Mg₂Al₃InS₈ (R-3m, #166) by GGA-PBE -> volumetric mass density 2.952 g/cm3, avg. NN distance r_NN 2.460 angstrom, cell parameter a 7.303 angstrom, c-axis lattice parameter 18.30 angstrom, average bond length from In to its 6 closest atoms 2.608 angstrom, average bond length from Al to its 6 closest atoms 2.457 angstrom